First-principles data

Cl6 Ga1 In1 Np1 (P4₂nm) | r2SCAN+U | computed direct band gap: 1.23 eV | computed SOC-corrected band gap: 1.18 eV
As3 Na5 Sn1 (P2₁/c) | DFT-HSE06 | computed direct band gap: 1.13 eV | computed SOC-corrected band gap: 1.07 eV | computed lowest direct bandgap including spin-orbit interaction: 1.07 eV
Ag2 Br1 Cl4 (C2/m) | DFT-HSE06 | computed direct band gap: 0.49 eV | computed SOC-corrected band gap: 0.45 eV | computed lowest direct bandgap including spin-orbit interaction: 0.49 eV
Br3 Rb1 Zn1 (Cmc2₁) | r2SCAN+rVV10 | computed direct band gap: 4.12 eV